At the r²SCAN level, orthorhombic YCoC$_{2}$ (Amm2) shows a net magnetic moment of 0.0 μB/atom.

According to r2SCAN+U, orthorhombic Cu$_{3}$Be$_{2}$O$_{5}$ (Pmmm) has a net magnetic moment of 0.0 μB/atom.

At the r²SCAN level, BaRuF5 (P21/c) (remark: the magnetic order is undecided) shows a largest atomic moment of 0.62 μB and a magnetisation of 0.00 T.

At the r²SCAN level, cubic beryllium tungstate (F$\bar{4}$3m) shows a volume of 20 Å³/atom.

At the r2SCAN+rVV10 level, K2SiAs2 (Ibam) shows a volume of 29 Å³/atom.

According to r²SCAN, monoclinic CaGa$_{5}$Si$_{3}$ (C2/m) has a formation energy of -0.2 eV/atom.

At the r²SCAN level, the (110) surface plane of full-Heusler Co$_{2}$FeIn shows a surface energy of 1.7 J/m2.

According to r2SCAN+U, monoclinic cobalt trifluoride (C2/m) has a bulk modulus of 37 GPa.

At the r²SCAN level, tetragonal VPd$_{2}$Au (I4/mmm) shows a density of 12.53 g/cm³, an energy above competing phases of -34 meV/atom, a cohesive energy of 4.35 eV/atom and a states at Fermi level of 0.47 per eV per atom.

At the r2SCAN+rVV10 level, orthorhombic CmSI (Pmmn) shows a shear modulus of 13 GPa and a Young's modulus of 31 GPa.

At the r2SCAN, at 300 K with vibrations level, hexagonal MgBe$_{3}$TiB$_{3}$P$_{3}$O$_{18}$ (P$\bar{6}$c2) shows a volume at 300 K with vibrations by r2SCAN of 10.56 Å³ per atom.

According to r²SCAN, rhombohedral YCoZn$_{4}$ (R3m) has a density of 7.35 g/cm³, a cohesive energy of 2.64 eV/atom and a states at Fermi level of 0.219 per eV per atom.